First-principles data

Calculations on Zr on Al's site next to a vacancy of Al in wurtzite AlN (space group P63mc) (charge 0, spin 1, about Cs symmetry, nucleus: Al with 4 N at 1.87 to 1.89 Å, 1.89 Å from the atom with the most spin, mean of 2 alike) with DFT-HSE06 (remark: the isotropic part lacks core polarization) yield a principal ²⁷Al hyperfine value (smallest in size) of -11.6 MHz, a principal ²⁷Al hyperfine value (middle in size) of -13.3 MHz and a principal ²⁷Al hyperfine value (largest in size) of -13.7 MHz.
Calculations on the C–Zn complex (CO–ZnAl) in corundum (aluminum oxide) (charge -1, spin 1, about C1 symmetry, nucleus: Al with 5 O at 1.86 to 1.99 Å and 1 C at 1.94 Å, 1.94 Å from the atom with the most spin) with DFT-HSE06 (remark: the isotropic part lacks core polarization) yield a principal ²⁷Al hyperfine value (smallest in size) of 23.5 MHz, a principal ²⁷Al hyperfine value (middle in size) of 24.7 MHz and a principal ²⁷Al hyperfine value (largest in size) of 39.7 MHz.